## O6ReW (space group #127)
PET-OMAD-S (machine-learned potential) results
shear modulus (Hill average): 122.4 GPa
Young's modulus (Hill average): 295.3 GPa
elastic constant C11: 274.4 GPa
elastic constant C12: 132.2 GPa
elastic constant C13: 25.15 GPa
elastic constant C33: 634.7 GPa

## Co2Fe3Ni (space group #10)
MEAM (force field) results
shear modulus (Hill average): 65.86 GPa
Young's modulus (Hill average): 178.3 GPa
Poisson's ratio (Hill average): 0.354
longitudinal speed of sound in a polycrystal: 5.954 km/s
transverse speed of sound in a polycrystal: 2.832 km/s
elastic Debye temperature: 419.0 K

## CuAu-ordered In0.5Ga0.5Sb (space group #115)
vdW-DF results
remark: doubtful
shear modulus (Hill average): 19.68 GPa
Young's modulus (Hill average): 49.50 GPa
elastic constant C11: 62.62 GPa
elastic constant C12: 14.48 GPa
elastic constant C13: 24.49 GPa
elastic constant C33: 54.16 GPa

## 3R-tungsten disulfide
rVV10 results
shear modulus (Hill average): 38.47 GPa
Young's modulus (Hill average): 95.06 GPa
elastic constant C11: 227.4 GPa
elastic constant C12: 54.12 GPa
elastic constant C13: 15.77 GPa
experiment: WS2 (P63/mmc): Young's modulus = 302.4 GPa (monolayer)

## O6Pb2SnTa (space group #123)
SevenNet-l3i5 (machine-learned potential) results
shear modulus (Hill average): 57.31 GPa
Young's modulus (Hill average): 143.6 GPa
elastic constant C11: 146.6 GPa
elastic constant C12: 58.76 GPa
elastic constant C13: 57.92 GPa
elastic constant C33: 252.6 GPa

## AlGaN2 (space group P4/mmm), on the lattice of ScGaN2
PET-OMat-S (machine-learned potential) results
shear modulus (Hill average): 73.10 GPa
Young's modulus (Hill average): 174.3 GPa
elastic constant C11: 298.9 GPa
elastic constant C12: -95.82 GPa
elastic constant C13: 86.08 GPa
elastic constant C33: 101.8 GPa

## Al3Co (space group #221)
SevenNet-l3i5 (machine-learned potential) results
shear modulus (Hill average): 45.90 GPa
Young's modulus (Hill average): 123.0 GPa
elastic constant C11: 181.4 GPa
elastic constant C12: 101.4 GPa
elastic constant C44: 50.32 GPa
Poisson's ratio (Hill average): 0.340

## CoFe2Pd2 (space group #107)
PET-OMat-S (machine-learned potential) results
shear modulus (Hill average): 51.30 GPa
Young's modulus (Hill average): 139.3 GPa
elastic constant C11: 215.8 GPa
elastic constant C12: 110.8 GPa
elastic constant C13: 157.2 GPa
elastic constant C33: 192.5 GPa

## HfN6Ti3Zr2 (space group #156)
SevenNet-0 (machine-learned potential) results
shear modulus (Hill average): 109.8 GPa
Young's modulus (Hill average): 289.8 GPa
elastic constant C11: 413.9 GPa
elastic constant C12: 190.7 GPa
elastic constant C13: 215.2 GPa
elastic constant C33: 345.0 GPa

## MoRu3Ti2 (space group #123)
PET-OMAD-S (machine-learned potential) results
shear modulus (Hill average): 101.2 GPa
Young's modulus (Hill average): 265.6 GPa
elastic constant C11: 393.0 GPa
elastic constant C12: 126.0 GPa
elastic constant C13: 184.9 GPa
elastic constant C33: 346.1 GPa

## rock-salt germanium selenide
DFT-r2SCAN results
shear modulus (Hill average): 49.67 GPa
Young's modulus (Hill average): 118.3 GPa
elastic constant C11: 176.8 GPa
elastic constant C12: 7.32 GPa
elastic constant C44: 34.21 GPa

## ordered Sn0.25Si0.25Ge0.5 (space group #115)
DFT-PBE results
shear modulus (Hill average): 39.03 GPa
Young's modulus (Hill average): 94.93 GPa
elastic constant C11: 111.7 GPa
elastic constant C12: 20.66 GPa
elastic constant C13: 35.31 GPa
elastic constant C33: 95.59 GPa

## RuCoSnAl (space group P4mm)
MACE-MPA-0 (machine-learned potential) results
shear modulus (Hill average): 81.00 GPa
Young's modulus (Hill average): 210.2 GPa
elastic constant C11: 279.6 GPa
elastic constant C12: 123.7 GPa
elastic constant C13: 122.0 GPa
elastic constant C33: 264.8 GPa

## BaMnPb2 (space group #139)
PET-OMat-S (machine-learned potential) results
remark: not the ground state
shear modulus (Hill average): 10.29 GPa
Young's modulus (Hill average): 27.14 GPa
elastic constant C11: 47.37 GPa
elastic constant C12: 19.22 GPa
elastic constant C13: 15.97 GPa
elastic constant C33: 32.48 GPa

## La2MnAlO6 (space group P4/mmm)
MACE-MPA-0 (machine-learned potential) results
shear modulus (Hill average): 89.35 GPa
Young's modulus (Hill average): 228.9 GPa
elastic constant C11: 289.7 GPa
elastic constant C12: 121.6 GPa
elastic constant C13: 128.4 GPa
elastic constant C33: 238.4 GPa

## InGa3S4 (space group P3m1)
SevenNet-l3i5+D3(BJ) (machine-learned potential) results
shear modulus (Hill average): 12.84 GPa
Young's modulus (Hill average): 34.07 GPa
elastic constant C11: 89.13 GPa
elastic constant C12: 39.71 GPa
elastic constant C13: 8.51 GPa
elastic constant C33: 40.41 GPa